Formula & System & Method & Remark & O–Si bond length [Å] & Substrate–adsorbate bond distance d(O–W) [Å] \\
\hline
α-cristobalite SiO2(101) with 4.9 single silanols per nm² & surface O atom (bonded to Si, and to W of the adsorbate; 0.4 Å below the adsorbate-free surface's top heavy atom) beside the adsorbed product of the step O-W(NtBu)2(NMe2)* + H2O → O-W(NtBu)2(OH)* + HNMe2 (earlier: W(NtBu)2(NMe2)2 binds at O-H and loses NMe2 as HNMe2), coverage 0.61 per nm² & r2SCAN+rVV10 & the product may have lower forms & 1.61 & 1.89 \\